DFT results

According to PBEsol, ScBiO3 (space group R32) has a ρ of 7.227 g/cm^3, an average nearest-neighbour interatomic distance of 2.163 Å, an a-axis lattice constant of 5.709 Å, a lattice constant c of 14.74 Å and an average distance from the Bi site to its 6 nearest neighbors of 2.386 Å. According to LDA, SrFe2HfO6 (space group P4/mmm) has a ρ of 8.033 g/cm^3, an average nearest-neighbour interatomic distance of 1.972 Å, an a-axis lattice constant of 3.648 Å, a lattice constant c of 7.361 Å and an average distance from the Hf site to its 12 nearest neighbors of 2.440 Å. According to r²SCAN, LaScO3 (space group P3m1) has a ρ of 5.544 g/cm^3, an average nearest-neighbour interatomic distance of 2.195 Å, an a-axis lattice constant of 3.697 Å, a lattice constant c of 5.866 Å and an average distance from the Sc site to its 4 nearest neighbors of 2.109 Å. When LaScO3 (perovskite, Pnma) is measured, the density is 5.786 g/cm³ (from unit-cell volume). According to rev-vdW-DF2, Ge2Fe2O5 (space group P-3m1) has a ρ of 5.138 g/cm^3, an average nearest-neighbour interatomic distance of 1.992 Å, an a-axis lattice constant of 3.225 Å, a lattice constant c of 12.09 Å and an average distance from the Fe site to its 6 nearest neighbors of 2.384 Å. At the LDA level, gallium bismuthide (space group P63/mmc) shows a ρ of 9.281 g/cm^3, an average nearest-neighbour interatomic distance of 2.929 Å, an a-axis lattice constant of 3.984 Å, a lattice constant c of 7.253 Å and a d_min(Bi–any atom) of 2.929 Å. According to PBE, iridium diselenide (space group P42/mnm) has a ρ of 9.109 g/cm^3, an average nearest-neighbour interatomic distance of 2.482 Å, an a-axis lattice constant of 5.691 Å, a lattice constant c of 3.942 Å and an average distance from the Se site to its 3 nearest neighbors of 2.496 Å. At the PBEsol level, Pb3Si (space group P3m1) shows a ρ of 7.719 g/cm^3, an average nearest-neighbour interatomic distance of 2.753 Å, an a-axis lattice constant of 4.546 Å, a lattice constant c of 15.62 Å and an average distance from the Pb site to its 4 nearest neighbors of 2.879 Å. According to PBE, Cd3CSe (space group Pmmm) has a ρ of 6.461 g/cm^3, an average nearest-neighbour interatomic distance of 2.407 Å, an a-axis lattice constant of 3.894 Å, a b-axis lattice constant of 4.289 Å, a lattice constant c of 6.589 Å and an average distance from the Se site to its 4 nearest neighbors of 2.762 Å. At the PBEsol level, VAl2 (space group I4/mmm) (remark: not the ground state) shows a ρ of 4.008 g/cm^3, an average nearest-neighbour interatomic distance of 2.620 Å, an a-axis lattice constant of 3.036 Å, a lattice constant c of 9.434 Å and an average distance from the V site to its 14 nearest neighbors of 2.824 Å. According to r²SCAN+rVV10, Pb2Ga2Te5 (space group P-3m1) has a ρ of 7.295 g/cm^3, an average nearest-neighbour interatomic distance of 2.969 Å, an a-axis lattice constant of 4.212 Å and an average distance from the Pb site to its 6 nearest neighbors of 3.183 Å. At the PBE level, SnSiO4 (space group P21) shows a ρ of 3.114 g/cm^3, an average nearest-neighbour interatomic distance of 1.683 Å, an a-axis lattice constant of 5.324 Å, a b-axis lattice constant of 8.984 Å, a lattice constant c of 5.400 Å and a β (conventional cell) of 119.5 deg. According to PBEsol, V2WTa2C5 (space group R-3m) has a ρ of 11.77 g/cm^3, an average nearest-neighbour interatomic distance of 2.141 Å, an a-axis lattice constant of 3.054 Å, a lattice constant c of 37.08 Å and an average distance from the Ta site to its 6 nearest neighbors of 2.192 Å. At the PBE level, copper gallium oxide (space group P4/mmm) shows a ρ of 6.578 g/cm^3, an average nearest-neighbour interatomic distance of 2.065 Å, an a-axis lattice constant of 3.178 Å, a lattice constant c of 4.130 Å and an average distance from the Cu site to its 6 nearest neighbors of 2.187 Å. Measurements on CuGaO2 (R-3m) find a density of 6.034 g/cm³ (X-ray). According to r²SCAN, LiHgO (space group C2/c) (external pressure of 2.5 GPa) has a ρ of 8.379 g/cm^3, an average nearest-neighbour interatomic distance of 2.069 Å and an average distance from the Hg site to its 2 nearest neighbors of 2.453 Å. According to PBE+D3(BJ), Ti2V2S7Se (space group Pm) has a ρ of 3.910 g/cm^3, an average nearest-neighbour interatomic distance of 2.386 Å, an a-axis lattice constant of 5.608 Å, a b-axis lattice constant of 3.239 Å, a lattice constant c of 11.72 Å and a β (conventional cell) of 90.08 deg. According to r²SCAN, YHg (space group Pm-3m) ((001)-plane biaxial strain: +2%) has a ρ of 9.282 g/cm^3, an average nearest-neighbour interatomic distance of 3.229 Å, a minimum first-shell distance around Y of 3.229 Å, a longest Y bond length in the first coordination shell of 3.229 Å and a perpendicular strain ε_⊥ along the (001) normal of -2.228 %. According to r²SCAN, ordered Ge0.125Sn0.875 (space group P-43m) (uniaxial strain ε = +1.6% along [110]) has a ρ of 5.525 g/cm^3, an average nearest-neighbour interatomic distance of 2.756 Å, a minimum first-shell distance around Ge of 2.705 Å, a longest Ge bond length in the first coordination shell of 2.718 Å and an average transverse strain of -0.394 %. According to r²SCAN, ordered CdSe0.25Te0.75 (space group R3m) has a ρ of 5.628 g/cm^3, an average nearest-neighbour interatomic distance of 2.769 Å, an a-axis lattice constant of 4.565 Å, a lattice constant c of 44.70 Å and a d_min(Cd–any atom) of 2.661 Å. At the PBE+D3(BJ) level, indium phosphide (space group R-3m) shows a ρ of 4.703 g/cm^3, an average nearest-neighbour interatomic distance of 2.391 Å, an a-axis lattice constant of 4.145 Å, a lattice constant c of 20.76 Å and an average distance from the In site to its 4 nearest neighbors of 2.633 Å. In the lab, InP (cubic, F-43m) shows a density of 4.81 g/cm³ (300 K). According to PBEsol, In4AsN3 (space group P-43m) has a ρ of 6.568 g/cm^3, an average nearest-neighbour interatomic distance of 2.251 Å, an a-axis lattice constant of 5.262 Å and an average distance from the In site to its 3 nearest neighbors of 2.217 Å. At the PBEsol level, In2AlGaSe6 (space group R3) shows a ρ of 5.747 g/cm^3, an average nearest-neighbour interatomic distance of 2.586 Å, an a-axis lattice constant of 6.688 Å, a lattice constant c of 17.91 Å and a mean radius of the first coordination shell around the selenium site of 2.621 Å. According to PBE, B2 nickel monoaluminide (space group Pm-3m) has a ρ of 5.879 g/cm^3, an average nearest-neighbour interatomic distance of 2.505 Å, an a-axis lattice constant of 2.892 Å and a d_min(Ni–any atom) of 2.505 Å. When NiAl (Pm-3m) is measured, the density is 5.86 g/cm³ and a = 2.887 Å (B2 (CsCl type), stoichiometric). According to PBEsol, BaAl2SnO6 (space group R32) has a ρ of 6.090 g/cm^3, an average nearest-neighbour interatomic distance of 2.002 Å, an a-axis lattice constant of 5.353 Å and a lattice constant c of 13.38 Å. According to PBEsol, BaLa2HfO6 (space group R32) has a ρ of 6.618 g/cm^3, an average nearest-neighbour interatomic distance of 2.171 Å, an a-axis lattice constant of 6.226 Å, a lattice constant c of 15.46 Å and an average distance from the La site to its 6 nearest neighbors of 2.399 Å. According to PBE, SrMnIn2 (space group I4/mmm) (remark: not the ground state) has a ρ of 5.584 g/cm^3, an average nearest-neighbour interatomic distance of 3.111 Å, an a-axis lattice constant of 4.805 Å, a lattice constant c of 19.18 Å and an average distance from the In site to its 4 nearest neighbors of 3.121 Å. At the PBEsol level, cristobalite-type boron phosphate shows a ρ of 2.738 g/cm^3, an average nearest-neighbour interatomic distance of 1.478 Å, an a-axis lattice constant of 4.385 Å, a lattice constant c of 6.674 Å and an average distance from the P site to its 4 nearest neighbors of 1.538 Å. In the lab, it shows a density of 2.81 g/cm³ and a = 4.341, c = 6.653 Å (H0_7). According to PBE, ordered Sc0.5Ga0.5N (space group C2/m) has a ρ of 5.505 g/cm^3, an average nearest-neighbour interatomic distance of 2.103 Å, an a-axis lattice constant of 5.299 Å, a b-axis lattice constant of 9.549 Å, a lattice constant c of 5.332 Å and a β (conventional cell) of 106.8 deg. According to PBE, HfSi2O6 (space group C2) has a ρ of 3.766 g/cm^3, an average nearest-neighbour interatomic distance of 1.666 Å, an a-axis lattice constant of 9.901 Å, a b-axis lattice constant of 5.012 Å, a lattice constant c of 5.879 Å and a β (conventional cell) of 91.81 deg. According to PBE, PtNiSi2 (space group Pmn21) has a ρ of 9.270 g/cm^3, an average nearest-neighbour interatomic distance of 2.367 Å, an a-axis lattice constant of 3.512 Å, a b-axis lattice constant of 5.405 Å, a lattice constant c of 5.850 Å and an average distance from the Pt site to its 10 nearest neighbors of 2.607 Å. According to PBEsol, CrCoSeTe (space group P3m1) has a ρ of 7.442 g/cm^3, an average nearest-neighbour interatomic distance of 2.569 Å, an a-axis lattice constant of 3.902 Å, a lattice constant c of 5.373 Å and an average distance from the Co site to its 8 nearest neighbors of 2.607 Å. According to PBEsol, NbPdSi2 (space group Pmma) has a ρ of 7.205 g/cm^3, an average nearest-neighbour interatomic distance of 2.526 Å, an a-axis lattice constant of 7.048 Å, a b-axis lattice constant of 3.604 Å, a lattice constant c of 4.636 Å and an average distance from the Nb site to its 7 nearest neighbors of 2.662 Å. According to rev-vdW-DF2, pyrite-type palladium diselenide (uniaxial strain ε = +2.4% along [001]) has a ρ of 7.247 g/cm^3, an average nearest-neighbour interatomic distance of 2.501 Å, a minimum first-shell distance around Pd of 2.583 Å, a longest Pd bond length in the first coordination shell of 2.657 Å and an average transverse strain of -0.996 %. In the lab, unstrained PdSe2 (distorted pyrite-type orthorhombic, Pbca) shows a density of 6.77 g/cm³.